First-principles data

| Compound | Case | Method | Remark | ¹⁷O C_Q [MHz] |
|---|---|---|---|---|
| amorphous indium-gallium oxide (1:2 In:Ga) | O atom (bonded to 1 In and 2 Ga at 1.85 to 2.45 Å), quenched sample no. 8, free of defects | LAK on r2SCAN geometries | such values missed their lab check; a learned potential made the glass | 4.15 |
| amorphous gallium-zinc oxide (5:1 Ga:Zn) | O atom (bonded to 2 Ga and 1 Zn; 2.76 Å from the defect) at interstitial H (charge -1; as a hydroxyl; nearest metals Ga at 2.4 Å, Ga at 2.5 Å, Ga at 2.6 Å, Ga at 2.6 Å and Ga at 2.9 Å) | HSE06 on r2SCAN geometries | such values missed their lab check; a learned potential made the glass; metals trap two of the electrons; includes a lasting rearrangement of the glass | -3.77 |